DFT results

compound & symmetry & case & theory & remark & result \\
\hline
clean MgO(100) & - & etch step CF3I(g) → CF3 (on 2 Mg and 1 O) + I (on 2 Mg) (CF3I breaking its C-I bond), 1.41 nm² cell & r²SCAN+rVV10 & - & highest occupied level of the slab relative to the vacuum level before reaction -5.46 eV; position of the slab's lowest empty level prior to reaction, with the vacuum level set to zero -1.39 eV; difference in outward supercell dipole between the transition state and the starting surface (TS minus surface) -0.57 e Å \\
gas-phase reaction Ga(NEtMe)3 → Ga(NEtMe)2 + NEtMe & - & - & r²SCAN-D4//PBE0-D3(BJ) & not checked against measurements & BDE at 298 K 271.3 kJ/mol \\
Be-doped rock-salt MgO (2 Be replacing Mg in 16 formula units) & - & one quasi-random cell, (001) film at -1% biaxial strain, space group P1 & r²SCAN+rVV10 & not checked against measurements & mean Be–X distance (X = bonded atom) 1.632 Å; minimum bond length around Be 1.597 Å; effective coordination number (ECoN) of Be 3; largest beryllium shift from the ideal position 0.75 Å; mean Mg–X distance (X = bonded atom) 2.074 Å; minimum bond length around Mg 1.978 Å \\
fluorine-terminated m-HfO2(-111) with a F surface density of 18.3 nm⁻² & - & ligand transfer F* + Hacac → acac* + HF, which hands acac to a top Hf atom (originally bonded to 5 F and 3 O), 1.31 nm² cell & ωB97M-V//r²SCAN+rVV10 & not checked against measurements; the starting site has a lower form; the surface is metastable, as it has a lower form & reactant adsorption energy before reaction (negative means binding) -1.52 eV; overall reaction energy, separated reactants to separated products -0.74 eV \\
breaking of the Sc-O bond in a cluster model of Sc2O3, Sc(OH)2(H2O)-OSc(OH)2(H2O), on reaction with H3PO4 in the aqueous phase & - & 3 further explicit waters, etchant at 1 mol/L, a path on which the metal first binds the new group & ωB97M-V/C-PCM//B3LYP-D4 & this method missed its lab check; the metal has fewer neighbors than in many solids, so may react far more easily than its film; the metal may hold too few waters; ωB97M-V's barriers on metals are below measured ones; forms with a further bridge, which can be much lower, were left out & largest free energy barrier at 25 °C measured from the reactants or any preceding minimum 68.2 kJ/mol; log10 of the pseudo-first-order Eyring rate constant per bond in s⁻¹ at 25 °C and 1 mol/L etchant 0.9 \\
Pt2 adsorbed on single-layer 1T-SnS2 & - & lowest form found, including any reaction with the surface & r²SCAN+rVV10 & it reacts with the surface, and a lower structure may well be missing & min. d(Pt–Pt), intracluster 2.66 Å; d_min(S_surf) 2.25 Å; qB(cluster) -0.01 e; total Hirshfeld spin moment of the cluster 0.0 μB; cluster/support interaction energy with the isolated cluster kept at its adsorbed geometry (positive for attraction) 7.49 eV \\
amorphous In2O3 (a-In2O3) & - & In atom (bonded to 4 O; to 5 O without the defect; 2.54 Å from the defect) at an O vacancy (charge +2; the missing O was bonded to 4 In; nearest metals In at 2.2 Å, In at 2.5 Å, In at 2.9 Å, In at 3.0 Å and In at 3.6 Å) & LAK on r²SCAN geometries & such values missed their lab check, which had only other elements; a learned potential made the glass & C_Q (e²qQ/h) of ¹¹⁵In 324 MHz \\
CH3 adsorbate on Mo5Si3(110), Si-terminated & - & - & RPBE//rev-vdW-DF2 & the same calculation in rev-vdW-DF2 missed its lab check & binding energy to the surface (negative if bound) -1.79 eV; E_f (vs. CH4(g), H2(g)) 0.58 eV \\
gas-phase dissociation GaMe(OH2) → GaMe + H2O & - & - & CCSD(T)//ωB97X-D3(BJ) & not checked against measurements & D_0 0.18 eV \\
cubic iridium (Ir) & #225 & sulfur replacing iridium at the pure edge (1/2)⟨110⟩ dislocation, Burgers vector 1/2⟨110⟩, line along ⟨112⟩, glide plane (111), one defect per 9.4 Å of line & r²SCAN on PBEsol geometries & this method missed its lab check in other metals & binding energy to the dislocation (positive = attractive) 3.79 eV \\
CH3CHCHC adsorbate on the Al/Sc-terminated Al3Sc(111) facet & - & - & rev-vdW-DF2 & - & shortest adsorbate-to-substrate C–Al bond distance 1.97 Å; shortest adsorbate-to-substrate C–Sc bond distance 2.25 Å; longest carbon-carbon bond length in the adsorbate 1.50 Å; C-H bond length of the adsorbed species 1.10 Å \\
p(2×2) asymmetric-dimer reconstruction of clean Si(100) & - & surface Si atom (bonded to 3 Si, and to Ga of the adsorbate; 0.2 Å below the adsorbate-free surface's top heavy atom) beside intact adsorbed GaEt3, coverage 0.85 per nm² & r²SCAN ΔSCF on r²SCAN+rVV10 geometries & its lab check passed, but had no case like this; at best metastable, as a reacted form is lower & Si 2p3/2 XPS binding energy referred to the vacuum level of the surface before adsorption and calibrated to a single measured peak 103.87 eV; Si 2p3/2 chemical shift referenced to the substrate's own Si 2p3/2 line -0.37 eV; initial-state contribution to the Si 2p3/2 core-level shift relative to the substrate peak -0.39 eV; Si 2p3/2 final-state shift vs. the substrate line 0.02 eV \\